DFT results

PBEsol, harmonic run on rhombohedral YAgS2 (R3m, No. 160), element: Ag finished: lowest zone-centre optic phonon wavenumber calculated with PBEsol (negative when imaginary) = 30 cm^-1, PBEsol maximum zone-center phonon frequency without the nonanalytic term = 336 cm^-1, min ωph(q) over cell-doubling q (PBEsol, < 0 if imaginary) = 10 cm^-1, most negative imaginary-mode wavenumber calculated with the PBEsol functional (0 if none) = 0 cm^-1, maximum lattice vibrational frequency at the PBEsol level = 355 cm^-1, centroid of the PBEsol phonon density of states = 166 cm^-1